Simulation summary

Q: What does PBEsol+D3(BJ) give for Cs2MgI4 in I4/mmm?
A: The E_form is -1.88 eV/atom.

Task: estimate the DFT-r2SCAN result for ScZn2SbS3O3 in P1.
Answer: E_form -1.44 eV/atom

Q: What does r2SCAN+rVV10 give for ScAlO2Cl2 in Pmm2 (remark: doubtful: it includes the strain energy of another functional's geometry)?
A: The E_form is -2.96 eV/atom.

Q: What does rSCAN give for MoGaB4 in P6/mmm?
A: The E_form is 0.04 eV/atom.

Task: estimate the WC result for Cd3Mg2Te5 in R3m.
Answer: E_form -0.52 eV/atom

Q: What does OFR2 give for V4AuAlC2 in P-6m2 (remark: doubtful: it includes the strain energy of another functional's geometry)?
A: The E_form is -0.53 eV/atom.

Task: estimate the DFT-r2SCAN result for Li2RuBr6 in R-3 (remark: doubtful: it includes the strain energy of another functional's geometry).
Answer: E_form -1.10 eV/atom

Q: What does SCAN give for Ba3ZnO in Pm-3m?
A: The E_form is -1.17 eV/atom.

Q: What does r2SCAN+D3(BJ)-ATM give for Na2Ag2Cl3Br in P4/mmm?
A: The E_form is -1.36 eV/atom.

Q: What does DFT-PBEsol give for Cr2MoVN4 in P3m1?
A: The E_form is -0.80 eV/atom.

Q: What does DFT-PBEsol give for TiNiB4 in Cmmm?
A: The E_form is -0.50 eV/atom.

Q: What does optB88-vdW give for Ge2S2SeTe in P3m1?
A: The E_form is -0.17 eV/atom.

Task: estimate the rMS-RPBEl result for Ga2AlBN4 in R3m.
Answer: E_form -0.51 eV/atom

Task: estimate the PET-MAD-S 1.6 (machine-learned potential) result for Ga7P2Bi3Sb2 in R3m.
Answer: E_form -0.14 eV/atom

Task: estimate the TPSS result for Ga4P2AsSb in P3m1.
Answer: E_form -0.26 eV/atom

Task: estimate the DFT-r2SCAN result for CaSnO3 in R3c.
Answer: E_form -2.47 eV/atom

Q: What does DFT-HSE06 give for InZrTe in P4/nmm (remark: doubtful: it includes the strain energy of another functional's geometry)?
A: The E_form is -0.40 eV/atom.

Q: What does OFR2 give for Sc2WB6 in P6/mmm?
A: The E_form is -0.79 eV/atom.

Q: What does DFT-r2SCAN give for PtPdNi2Si2 in P3m1?
A: The E_form is -0.47 eV/atom.

Task: estimate the rev-vdW-DF2 result for W4Pd in Fmmm (remark: doubtful: it includes the strain energy of another functional's geometry).
Answer: E_form 0.06 eV/atom

Task: estimate the LAK result for Sc6SiGe2Se3 in C2/m (remark: doubtful: it includes the strain energy of another functional's geometry).
Answer: E_form -1.23 eV/atom

Q: What does DFT-PBEsol give for Ca3Ga6BiSb2 in C2/m?
A: The E_form is -0.40 eV/atom.

Task: estimate the r2SCAN+rVV10 result for HfNb5Au2 in P-4m2.
Answer: E_form -0.18 eV/atom

Task: estimate the optB88-vdW result for YAlO2S in P4mm.
Answer: E_form -3.21 eV/atom